Computed values

Mg4CdHgZn2Se8 in Pm was studied in r2SCAN50 (remark: doubtful: it includes the strain energy of another functional's geometry), where its energy of mixing ΔE_mix (reference states: Mg2HgZnSe4 and Mg2CdZnSe4, both in space group R3m) equals -0.010 meV/atom.